Within r²SCAN, a Ga atom (bonded to 4 O; 3.82 Å from the defect) at an O vacancy holding two H (charge 0; as two H on metals; the missing O was bonded to 1 In and 2 Ga; nearest metals Ga at 1.6 Å, In at 2.2 Å, Ga at 2.5 Å, Zn at 2.9 Å and Ga at 3.6 Å) in InGaZnO₄ (amorphous, low density, 5.53 g/cm³) (remark: not checked against measurements; a learned potential made the glass; with the core hole its sign may differ) is found to have an initial-state Ga 1s core-level binding energy shift relative to the Ga average in the defect-free film of 0.26 eV and an initial-state chemical shift of the Ga 1s XPS binding energy from the same atom's defect-free value of 0.00 eV.
An O atom (bonded to 4 In at 2.11 to 2.30 Å) in a-In₂O₃ (quenched structure 2, no defects) was studied in r²SCAN (remark: such values missed their lab check; a learned potential made the glass), where its oxygen-17 quadrupolar coupling C_Q equals -2.04 MHz and its asymmetry parameter η of the electric field gradient tensor equals 0.18.
the coincidence interface of Cu(111) with N-terminated wurtzite AlN(000-1) (13:9 surface unit cells, twist angle 13.9°, in-plane strain in AlN of -2.2% and -2.2%) was studied in GGA-PBEsol (remark: not checked against measurements; an idealized interface; the clean interface may be only metastable), where its work of separation on the Cu side of the interface, with the Cu interfacial layer left behind equals 3.47 J/m^2.
Within r²SCAN, Ce-substituted Pca2₁ Hf₀.₅Zr₀.₅O₂, 3.12% of cation sites (no applied stress, Zr₁₆Hf₁₅CeO₆₄ quasirandom supercell (one configuration), homogeneous reversal via polar-spacer layer interchange) (remark: not checked against measurements; another path to the same state is lower) is found to have a polarisation switching barrier of 65.3 meV per formula unit.
Within DD-r2SCAN + one-dimensional multiphonon theory with HSE06 coupling, Sc on Si's site in α-quartz SiO2 (P3221) (net spin 1 μB at charge 0 and 0 μB at charge -1) (remark: from an extrapolated curve; other routes probably dominate; near or past the s-wave limit, so it only shows fast capture; such values missed their lab check badly, and real capture can be far faster) is found to have a direct multiphonon-emission cross section for valence-band hole capture at 300 K, q = -1 of 9.5e-17 cm².
the surface reaction CH₃C(C)C(C)CHCHCC(ads) + O(ads) → CH₂C(C)C(C)CHCHCC(ads) + OH(ads) on Ru(0001) was studied in harmonic transition-state theory on r2SCAN+rVV10//rev-vdW-DF2 (remark: the same calculation in rev-vdW-DF2 missed its lab check on barriers), where its base-10 logarithm of the per-site forward rate constant in s⁻¹ at 200 °C and unit coverages equals -0.6, its base-10 logarithm of the per-site forward rate constant in s⁻¹ at 300 °C and unit coverages equals 1.7, its base-10 logarithm of the per-site forward rate constant in s⁻¹ at 400 °C and unit coverages equals 3.4 and its log10 of the reverse reaction rate per site in s⁻¹ at unit coverages and 300 °C equals 6.4.
YRu3B2 (P6/mmm) (r2SCAN structure) was studied in LAK + Boltzmann transport with a constant relaxation time (remark: the same calculation in r2SCAN missed its lab check on Hall coefficients for a constant mean free path), where its ordinary RH (B ∥ a, B → 0, 295 K) equals 1.68 ×10⁻¹⁰ m³/C, its normal Hall coefficient at 295 K in a weak magnetic field parallel to c (negative for n-type conduction) equals 0.151 ×10⁻¹⁰ m³/C and its direction-averaged ordinary low-field Hall coefficient RH at 295 K (negative for electrons) equals 1.17 ×10⁻¹⁰ m³/C.
Within rev-vdW-DF2, the formation of CH₃NCH₂* and H* from N(CH₃)₂* on the Mo/N-terminated β-Mo₂N(001) slab is found to have a dTS(C-H), breaking bond of 1.48 Å, a ν_imag of the transition state (magnitude, slab frozen) of 908 cm^-1, a q_ads(TS), net Bader charge of -0.75 e and a ZPE difference between transition state and initial state of -0.17 eV.
brookite TiO2 with 1 Al for Ti and 1 Ta for Ti in 8 formula units (lowest arrangement found, stress-free) was studied in GGA-PBEsol (remark: the same calculation in r2SCAN+rVV10 missed its lab check; these methods wrongly put other TiO2 phases below rutile; the brookite cell's phonons weren't tested), where its total energy with respect to the rutile phase equals -36.9 meV per formula unit.
Within scalar-relativistic CCSD(T), a single gas-phase pair of neutral Li and Cl atoms (lowest state found, referenced to the free atoms) (remark: not checked against measurements; less sure, as one determinant describes the pair poorly) is found to have an interaction energy at a separation of 0.05 Å of 10454.7 eV, an interaction energy at a separation of 0.07 Å of 6681.1 eV and an interaction energy at a separation of 0.1 Å of 3984.3 eV.
Within scalar-relativistic Hartree-Fock, a single gas-phase pair of neutral Cs and Hg atoms (lowest electronic state found, head-on collision, vs. center-of-mass energy) (remark: not checked against measurements) is found to have a minimum approach distance at an energy of 1 eV of 3.003 Å, a minimum approach distance at an energy of 3 eV of 2.528 Å, a minimum approach distance at an energy of 10 eV of 2.028 Å, a minimum approach distance at an energy of 30 eV of 1.658 Å, a minimum approach distance at an energy of 100 eV of 1.320 Å and a minimum approach distance at an energy of 300 eV of 1.054 Å.
Within r2SCAN molecular dynamics, the recoil ejection of SiCl from the surface of Si(111) with singly terminated top-layer atoms (5.2 per nm² carrying Cl instead of H, any others keeping H) (T = 0 K, supercell area 1.15 nm², one trajectory following a 8.998 eV outward normal recoil of the whole SiCl species, with its Si atom 2.07 Å deeper than the topmost atom and 3 Si–Si bonds to the surface) is found to have a restoring force on the SiCl group at t = 9.94 fs of 3.29 eV/Å, a restoring force on the SiCl group at t = 20.82 fs of 4.69 eV/Å, a restoring force on the SiCl group at t = 35.24 fs of 3.88 eV/Å, a restoring force on the SiCl group at t = 50.64 fs of 2.15 eV/Å, a restoring force on the SiCl group at t = 72.64 fs of 1.49 eV/Å and a restoring force on the SiCl group at t = 99.04 fs of 0.54 eV/Å.
Interstitial Fe in β-Si3N4 (P63/m) (charge -2, spin 1, about Cs symmetry, nucleus: Si with 4 N at 1.80 to 1.82 Å and 1 Fe at 2.42 Å, 2.42 Å from the atom with the most spin) was studied in PBEsol on HSE06 geometries, where its N↑ − N↓ in the atom's Voronoi cell equals -0.030 electrons.
The (5 -1 1) facet of RuAl (Pm-3m, no. 221) (unreconstructed, vicinal to Al-ended (100), third lowest-energy edge termination in PBEsol at midway chemical potentials, whose least coordinated atom is Al with 7 neighbours, with 1 fewer Al atom per period than the crystal and its terraces would have) was studied in LDA on rescaled PBEsol geometries (remark: not checked against measurements), where its surface formation energy (chemical potentials midway between the pure elements' limits) equals 2.19 J/m^2.
Within HSE06 on r2SCAN+rVV10 geometries, wurtzite AlN doped with 16.7% Sc on the cation sites (stress-free, one Al₄₀Sc₈N₄₈ SQS, homogeneous ferroelectric reversal along the path through the layered-hexagonal nonpolar reference) (remark: not checked against measurements) is found to have a polarisation switching barrier of 146.9 meV per formula unit.
anatase TiO2 with 1 Be for Ti and 2 F for O in 8 formula units (lowest arrangement found, stress-free, space group P1) was studied in DD-PBE0 on r2SCAN+rVV10 geometries (remark: not checked against measurements), where its calculated band gap equals 3.85 eV.
Within ωB97M-V//ωB97X-D3(BJ), the gas-phase dissociation B(OiPr)3⁺ (rearranged) → B(OiPr)2 + OiPr⁺ (rearranged) (remark: not checked against measurements) is found to have a D(0 K) of 2.67 eV.
Within r²SCAN, C solute atom at an Ga lattice site, coherent TB on (111), in GaSb (F-43m, no. 216) (rotational twin, defect charge q = +1) (remark: not checked against measurements) is found to have a dopant segregation energy at the site closest to the fault plane, taken from the side of the polar fault with the lower dopant energy, negative values meaning segregation is favored of 0.011 eV and a dopant segregation energy at the most favorable site near the fault, taken from the side of the polar fault with the lower dopant energy, negative values meaning segregation is favored of -0.025 eV.
An O atom (bonded to 1 In and 3 Zn; 3.42 Å from the defect) at an O vacancy holding two H (charge 0; as two H on metals; the missing O was bonded to 4 In; nearest metals In at 2.3 Å, In at 2.6 Å, In at 2.6 Å, In at 2.8 Å and Zn at 3.0 Å) in amorphous In-Zn-O with In:Zn = 1:2 was studied in LAK on r2SCAN geometries (remark: such values missed their lab check; a learned potential made the glass), where its oxygen-17 quadrupolar coupling C_Q equals 1.64 MHz.
In on Ge's site in alpha-GeSe (Pnma) was studied in HSE (remark: may be too deep; a charge may not be stable; not checked against measurements), where its acceptor level (0/-1) above Ev equals 0.49 eV and its acceptor level (0/-1) below Ec equals 0.88 eV.
Within r2SCAN-D4 on a saddle from the learned potential OrbMol-v2, the gas-phase protolysis IrF6 + N2H4 → Ir(NH2NH)F5 + HF (remark: not checked against measurements; DFT didn't confirm this saddle; strong spin-orbit coupling is left out) is found to have a transition-state electronic energy relative to the separated reactants (doublet path, step 2 of 2) of -44.8 kJ/mol.
polar orthorhombic (Pca21) Hf0.25Zr0.75O2 with Ce on 3.12% of the cation sites (stress-free, one quasi-random Zr24Hf7CeO64 cell, uniform polarization reversal through the tetragonal structure) was studied in r2SCAN+rVV10, where its mean anion displacement relative to the cations equals 0.568 Å and its effective charge of an anion over its travel equals -1.96 e.
Within r2SCAN+rVV10, a surface O atom (bonded to 3 Al, and to Si of the adsorbate; 0.1 Å below the adsorbate-free surface's top heavy atom; one of 2 alike) beside reacted trisilylamine (split into H8NSi3 (on Al and O) and H (on Al)) on bare α-Al2O3(0001) (coverage 0.73 per nm²) (remark: other products may be lower) is found to have a smallest bond length d(O–Al) of 1.79 Å, a longest O–Al bond length of 2.01 Å and an interatomic distance of the O-Si bond (substrate to adsorbate) of 1.86 Å.
The reaction O-[C4H12NSi]* + HfCl4 → O-HfCl3* + [C4H12NSi]Cl* at a full inhibitor layer of bis(dimethylamino)dimethylsilane (bound by SiMe2(NMe2)2 + H* → SiC4H12N* + C2H7N; 2.0 per nm²) on OH-terminated amorphous TiO₂ (4.1 OH nm⁻²) (10 Pa gas pressure, 1.46 nm² cell) was studied in transition-state theory on HSE06-D3(BJ)//r2SCAN+rVV10 (remark: not checked against measurements; one patch of a glass that a learned potential made; the product can fall back, so it assumes a further step that takes 1 s; with estimated vibrations), where its log10 of the site-normalized net reaction rate in s⁻¹ at 150 °C, with competing channels neglected equals -6.0, its log10 of the site-normalized net reaction rate in s⁻¹ at 250 °C, with competing channels neglected equals -5.0 and its log10 of the site-normalized net reaction rate in s⁻¹ at 350 °C, with competing channels neglected equals -6.1.
Within HSE, a near-interface Si dangling-bond defect backed by one N and two C at nitrided SiO₂ on 4H-SiC(11-20) (0.6 Å into the 4H-SiC from interface 1, total charge 0, reaction: Si• + H2O → Si-OH + H) (remark: one path at one site in one model; an end point may not be fully relaxed; more than one step, with one saddle converged; not checked against measurements) is found to have a ΔETS vs. DB⁰ + H₂O(g) of 1.16 eV.
The reaction P (second layer) + Si (top layer) → P (top layer) + Si (second layer) (direct exchange between the top two layers; the two bonded atoms swap places directly, with no adatom or vacancy to help) on 2×1-reconstructed clean Si(001) surface at −1.5% biaxial in-plane strain (2.29 nm² slab cell) was studied in transition-state theory on r2SCAN+rVV10 (remark: not checked against measurements; a higher saddle may lie on the way; its electronic state is in doubt), where its base-10 logarithm of the barrier-crossing rate constant in s⁻¹ at 400 °C equals 3.5, its base-10 logarithm of the barrier-crossing rate constant in s⁻¹ at 600 °C equals 5.7, its base-10 logarithm of the barrier-crossing rate constant in s⁻¹ at 800 °C equals 7.1 and its base-10 logarithm of the barrier-crossing rate constant in s⁻¹ at 1000 °C equals 8.1.
Within CCSD(T)//ωB97X-D3(BJ), the gas-phase electron-impact dissociative ionization e + ReO₂F₂ → ReOF₂⁺ + O + 2e (remark: not checked against measurements; some of this molecule's thresholds have a large triples correction; a ground state's spin is unsure) is found to have a thermochemical threshold at 0 K of 15.28 eV.
Within PBE0-D3(BJ), the gas-phase reaction [Cu(iPr-fmd)]2 → 2 Cu(iPr-fmd) (iPr-fmd: N,N'-diisopropylformamidinato) (remark: not checked against measurements; the functionals disagree widely) is found to have a Δ_dissH(298 K) of 458.4 kJ mol⁻¹ and an entropy of reaction at 298 K and 1 bar of 224 J/(mol K).
Within CCSD(T) with measured sublimation enthalpies and rev-vdW-DF2's formation energy of the solid, the reaction 3 Mo(CO)6(g) + 1/3 Si3H8(g) → Mo3Si(s) + 18 CO(g) + 4/3 H2(g) is found to have a ΔrH(298 K) of 6.11 eV.
Within ωB97M-V/SMD//B3LYP-D4 with no outer waters, the aqueous conversion of [MoF4(OH)2]²⁻ (octahedral, triplet) to [MoOF4(H2O)]²⁻ (octahedral, singlet) (balanced by liquid water) (remark: not checked against measurements) is found to have a standard Gibbs free energy change at 25 °C of 67.6 kJ mol⁻¹.
Within r2SCAN-D4//ωB97X-D3(BJ), the gas-phase reaction Si(CH3)3(NHSi(CH3)3) + B(OH)(OSiH3)2 → Si(CH3)3(OB(OSiH3)2) + Si(CH3)3(NH2) (second reactant: a molecular model of boron's hydroxyl; surface modeled: silica) (remark: not checked against measurements) is found to have an enthalpy barrier at 298 K with respect to the free reactants on the singlet potential energy surface of 68.3 kJ mol⁻¹.
The reaction MoO2Cl2 → MoO2Cl* + Cl* at a full inhibitor layer of butylamine (bound by BuNH2 → C4H10N* + ½ H2; 5.9 per nm²) on bare Mo(110) (1.54 nm² cell) was studied in optB88-vdW//r2SCAN+rVV10 (remark: not checked against measurements; the inhibitors move aside, over an unknown barrier; the top may be a constrained point on the way into the layer), where its ETS − E(separated reactants) equals 1.48 eV.